Computed values

| Crystal | Symmetry | System | Theory | Remark | Result |
|---|---|---|---|---|---|
| marcasite-type ruthenium diphosphide | Pnnm | temperature: 600, bands: hse06, doping: 21 | r2SCAN's bands fitted to HSE06's (with spin-orbit coupling) | - | band gap E_g used in the calculation (HSE06 including spin–orbit interaction, overlap counted as negative) 1.05 eV |
| ordered Ga2Te1.75Se1.25(010) surface | P1 | - | r2SCAN+rVV10 | may be polar | E_surf 0.6 J/m^2 |
| Pd5TlAs | P4/mmm | - | r2SCAN+rVV10 | - | magnetic moment 0.0 μB per atom |
| SrMn(CO3)2 | R32 | - | r2SCAN+U | - | magnetic moment 0.0 μB per atom |
| Sm5Ir3 | P4/ncc | (201) surface | r²SCAN | - | work function Φ 2.8 eV |
| CmO2 | Fm-3m | - | r²SCAN | - | maximum local magnetic moment 5.94 μ_B; magnetization 1.76 T; magnitude of the spin polarization at the Fermi level 100 %; energy advantage of parallel spin alignment over the best alternative arrangement 60 meV per magnetic atom |
| CuHg2AlTe4 | Pmn2_1 | temperature: 300, bands: hse06, carriers: electrons, doping: 19 | strained cells' levels (r2SCAN, without spin-orbit coupling) | - | CBM deformation potential E_def 6.1 eV |
| Sn3Te2Se | Pnma | - | r2SCAN+rVV10 | - | magnetic moment 0.0 μB per atom |
| Sc2SnO4 | Pnma | - | an independent-particle absorption spectrum (r2SCAN, shifted to HSE06's gap) | - | static birefringence Δn (IPA) 0.152; polarization-dependent absorption edge shift 0.17 eV; index of refraction n(λ → ∞) at the independent-particle level 2.34; IPA optical dielectric constant 5.47; absorption coefficient at 589 nm 0.00 per μm; optical birefringence at λ = 589 nm (provided ħω is below the direct bandgap) 0.218 |
| yttrium tritelluride | I4_1/amd | - | r2SCAN+rVV10 | - | ΔH_f -1.1 eV atom⁻¹ |
| SnMo6S8 Chevrel phase | - | - | PBEsol | - | London magnetic penetration depth of the defect-free crystal 146 nm; ξ_clean 14 nm; Fermi-surface variation of the superconducting energy gap Δ 14 % |
| NbMnCo2 | Fm-3m | - | r²SCAN | - | shear elastic modulus 95 GPa; modulus of elasticity in tension 244 GPa |
| Ti3BeB5 | P-62m | - | PBEsol | - | square-wire resistivity ρ (w = 8 nm, T = 300 K) 20.0 micro-ohm cm |
| lithium strontium orthophosphate | P6_3 | - | r²SCAN | - | calculated lowest direct bandgap 5.74 eV |
| manganese silicon nitride | Pna2_1 | temperature: 300 | r²SCAN | - | 4-phonon to total scattering rate ratio for heat-carrying modes (phonon BTE, r2SCAN, 300 K) 4.8 %; phonon mean free path at which the normalized cumulative κ_L reaches 0.5 (BTE with r2SCAN, T = 300 K) 499.4 nm |
| ordered AuIn0.5Ga0.5Te2(010) surface | I222 | - | r²SCAN | - | E_surf 0.1 J/m^2 |
| LiMgTi2VC2O3 | R3m | - | r²SCAN | - | calculated band gap 0.0 eV |
| NbWO2Cl4 | Cm | - | optB86b-vdW | - | calculated density 4.77 g cm⁻³; signed distance to the hull of all other phases (positive above) -28 meV/atom; density of states at the Fermi energy 0.18 per eV per atom |
| ordered ScSe0.5S0.5 | R3m | - | PBEsol | - | atomic volume 18 A^3/atom |
| Cs5Mg2Bi3 | Cmcm | temperature: 300 | Boltzmann equation in PET-MAD, on a structure that the potential relaxed and DFT didn't | - | mean lattice thermal conductivity κ_L at room temperature (BTE, machine learning potential) 0.37 W/mK; largest principal value of the lattice thermal conductivity tensor at room temperature (machine learning interatomic potential, phonon BTE) 0.55 W/mK; κ_L along the lowest-κ direction at room temperature (MLIP, BTE) 0.28 W/mK; anisotropy factor κ_lat(max)/κ_lat(min) at room temperature from the BTE with MLIP force constants 2.00; MLIP-BTE average κ_lat at room temperature with no isotope scattering 0.38 W/mK; average phonon linewidth-to-frequency ratio at room temperature from the Boltzmann transport equation with a machine-learned interatomic potential 3.78 % |
| GdAu3O6 | C2/c | - | r2SCANh | - | E_g (r2SCANh) 2.47 eV |
| Ta6WMnFe8Sb8(100) surface | F-43m | - | r²SCAN | - | E_surf 2.1 J/m^2 |
| Li13Ni6Ge5O21F3 | Cm | - | a learned potential, Reuss's bound at 300 K, on a structure that the potential relaxed and DFT didn't | - | Reuss bulk modulus at room temperature from a machine-learning interatomic potential 121.9 GPa |
| CuMoO4-III | P-1 | - | Boltzmann equation in r2SCAN+U | - | off-diagonal share of the phonon thermal conductivity at room temperature in an r2SCAN+U BTE calculation 6.74 %; mean phonon Γ/ω at room temperature (r2SCAN+U BTE) 2.11 % |
| Cu2MgO4(105) surface | I4_1/amd | - | r2SCAN+U | may be polar | E_surf 1.0 J/m^2 |
| La4Ti3O12 | R-3 | - | r²SCAN | - | bulk elastic modulus 165 GPa |
| HfTa2Nb4 | I4/mmm | - | anisotropic Eliashberg theory in r2SCAN | - | anisotropic Eliashberg T_c (r2SCAN) 17.1 K |
| Ga2Si2O7 | C2/m | - | HSE06 | - | calculated band gap 5.7 eV |
| PdSeS | P2_12_12_1 | - | vdW-DF3-opt2 | - | magnetic moment 0.0 μB per atom |
| Y2MoRu3 | R-3m | (11-23) surface | r²SCAN | - | work function Φ 3.6 eV |
| ZrMo2N4 | Cc | - | r2SCAN, Reuss's bound at 300 K | - | B_R (300 K, r2SCAN) 252.5 GPa |
| ZnPdO2 | P4_2/mmc | temperature: 900, bands: hse06, carriers: electrons, doping: 19 | strained cells' levels (r2SCAN, without spin-orbit coupling) | - | CBM deformation potential E_def 4.3 eV |